## Al(CH₃CH(CH₂)CH₃)F₂* → AlF₂* + CH₃CH(CH₂)CH₃* on the Al-terminated Al₃Ti(110) surface
r2SCAN+rVV10//rev-vdW-DF2 results
remark: the same calculation in rev-vdW-DF2 missed its lab check; an earlier saddle may be higher; no saddle was found on the path; the top lies below the separated reactants or products
peak energy of the proposed reaction pathway with respect to the adsorbed reactant: 0.51 eV
E_max of the proposed path vs. gas-phase reactant: -1.71 eV

## reaction Rh(cyclo[CCH2CH2CHCHCH2CH2CH])(acac)* → Rh(acac)* + cyclo[CCH2CH2CHCHCH2CH2CH]* on Rh(211), acac: acetylacetonate
harmonic transition-state theory on r2SCAN+rVV10//rev-vdW-DF2 results
remark: the same calculation in rev-vdW-DF2 missed its lab check on barriers; the barrier may be far too high, as the path may not begin at the reactant's lowest pose; DFT didn't follow the whole path; the slab's lower magnetic state isn't used
log10 of the rate constant of the forward reaction in s⁻¹ at 200 °C: 3.5
log10 of the rate constant of the forward reaction in s⁻¹ at 300 °C: 5.5
log10 of the rate constant of the forward reaction in s⁻¹ at 400 °C: 6.9
lg(k_rev/s⁻¹) at 300 °C, site-normalised, unit coverages: 1.9

## SiH₃(NiPr₂) adsorbed on the amorphous SiO₂ surface carrying 4.1 OH per square nanometre, coverage 0.69 per nm², reacted: split into SiC6H16N (on O) and H (on Si), 1 Si-H bond opened
rev-vdW-DF2//r2SCAN+rVV10 results
remark: the same calculation in r2SCAN+rVV10 missed its lab check; one small patch, and a learned potential made the glass; the surface is metastable, as it has a lower form; other products may be lower
reaction energy for chemisorption from the gas, with reaction at the surface (negative = exothermic): -1.61 eV

## pristine Co(0001), ordered monolayer of the thiol C4H10S (R-SH → RS* + ½ H2, R = butyl), 3.81 molecules/nm², 1 per cell
rev-vdW-DF2 results
remark: not checked against measurements
average reaction energy per adsorbate (uncoated surface and gas as reference, negative = favourable): -1.99 eV
areal reaction energy ΔE/A (uncoated surface and gas as reference, ΔE < 0 favorable): -7.6 eV/nm²
substrate work function before coating: 5.23 eV

## ZnInGaO4 [R3m], Fe on In's site, ordered model, neutral, 5 unpaired electrons, 1e20 defects/cm³
HSE06 (partly with r2SCAN force constants) + T-matrix and Boltzmann transport results
remark: the same calculation in r2SCAN missed its lab check; leaves out scattering by the defect's spin or reorientation; the real, disordered material conducts heat much less well
average phonon-defect scattering rate at 0.5 THz due to the mass difference only: 0.0037 ns⁻¹
average phonon-defect scattering rate at 1 THz due to the mass difference only: 0.057 ns⁻¹
average phonon-defect scattering rate at 1.5 THz due to the mass difference only: 0.30 ns⁻¹
average phonon-defect scattering rate at 2 THz due to the mass difference only: 0.78 ns⁻¹
average phonon-defect scattering rate at 3 THz due to the mass difference only: 10 ns⁻¹
average phonon-defect scattering rate at 4 THz due to the mass difference only: 13 ns⁻¹

## (0001) I2 stacking fault in random hcp Ti₀.₉₁₇Al₀.₀₈₃, no solute redistribution
PBEsol on r2SCAN geometries results
remark: the same calculation in r2SCAN missed its lab check
stacking fault energy: 195 mJ/m²

## amorphous Ta2O5 with 4.7 OH per nm², reaction O-H* + Hf(NMe2)4 → O-Hf(NMe2)3* + HNMe2 (Hf(NMe2)4 = tetrakis(dimethylamido)hafnium) at a full inhibitor layer of butanethiol (bound by BuSH + OH* → C4H9S* + H2O; 3.1 per nm²), less one molecule per cell,, 1.27 nm² cell, gas at 10 Pa
transition-state theory on r2SCAN+rVV10 results
remark: not checked against measurements; an upper limit; one patch of a glass that a learned potential made; other bonds change too; the slab has a lower form; with estimated vibrations
log10(r_net / s⁻¹) per site at 150 °C, competing reactions neglected: 4.1
log10(r_net / s⁻¹) per site at 250 °C, competing reactions neglected: 4.1
log10(r_net / s⁻¹) per site at 350 °C, competing reactions neglected: 4.0

## monoclinic HfO₂, tin atom occupying a hafnium lattice site, ground-state configuration in each charge state
HSEsol results
remark: not checked against measurements
(0/+) thermodynamic transition level above the valence band edge: 0.12 eV
rate of change with pressure of E_T − E_V for the (+1/0) level: 0 meV/GPa
∂(E_CBM − ε(+1/0))/∂P: 12 meV/GPa

## cubic In₂O₃, zinc atom occupying an indium lattice site, charge +1, spin 1, on the In site with 6 O at a mean 2.19 Å, about C2 symmetry, nucleus: In with 6 O at 2.12 to 2.27 Å, 2.27 Å from the atom with the most spin, mean of 2 alike
HSE06 results
remark: a lower, rearranged state exists; the isotropic part lacks core polarization
indium-115 isotropic HFC constant: -26.4 MHz
axial component of the ¹¹⁵In hyperfine tensor, (A∥ − a_iso)/2: -1.06 MHz

## tetragonal WSi₂ [I4/mmm], C11b, [100](001) shear, all other σ_ij = 0
r²SCAN results
remark: not checked against measurements; approximate; only a few wavevectors were tested
ideal strength (true stress, limited by phonon instability): 38.9 GPa
γ_eng at first instability: 21.7 %

## Nb₂CS MAX phase [P6₃/mmc], crystal structure from r2SCAN
HSE06 + Boltzmann transport with a constant mean free path results
remark: not checked against measurements
transverse orbital magnetoresistance ratio averaged over three axes for field times mean free path of 100 T nm: 1.7 %
transverse orbital magnetoresistance ratio averaged over three axes for field times mean free path of 1000 T nm: 47 %
longitudinal orbital MR (three-axis average, field × mean free path = 100 T nm): 0.56 %
longitudinal orbital MR (three-axis average, field × mean free path = 1000 T nm): 12 %

## iridium (111) surface with a quarter of its top-layer atoms replaced by tin
r2SCAN+rVV10 results
remark: the program warned about an electronic state; the added element's arrangement is assumed
ε_d − E_F of surface-layer Ir: -2.19 eV